First-principles data

GeSi4C5 in I-4m2 | HSE | heat of formation: -0.14 eV atom⁻¹
hexagonal CaPt2B in P6_222 | r2SCAN+rVV10 | cell volume per atom: 16.1 Å^3/atom
cubic LiCa4Ni3H12 in Im-3m | r²SCAN | shear elastic modulus: 54 GPa | elastic modulus: 134 GPa
ε-nickel nitride(11-22), non-spin-polarized | r²SCAN | work function φ: 4.70 eV